Computed values

We ran DFT (LDA) on the PuCu₂Si₂ (100) surface in I4/mmm, No. 139 (t_film = 7.9 Å) (remark: not the ground state) and found that its total magnetic moment per atom is 1.07 μB/atom. We ran DFT (r2SCAN) on a neutral Mg-on-Zn antisite (Mg_Zn) in MgScAu₄Zn₂ in R3̄m, No. 166 (32 atoms per supercell) and found that its density of states N(E) averaged over approximately E_F ± 0.4 eV is 0.335 states/eV per atom. When the La₃Cu₄P₄O₂ (101) surface in I4/mmm, No. 139 (t_film = 3.9 Å) is calculated with DFT-PBEsol, the specific surface energy is 1.09 J/m^2. When Sb₂STe₂ in Pm, No. 6 is calculated with r²SCAN+rVV10, the calculated lowest direct bandgap is 0.387 eV.